Computed values

| crystal | functional | PLD [Å] |
|---|---|---|
| Ni(pyz)2(ZrF6) under +0.9% strain | r²SCAN-D4 geometry with van der Waals radii | 3.06 |
| SnF6-pillared Cd(pyrazine)2 framework | r²SCAN-D4 geometry with van der Waals radii | 4.22 |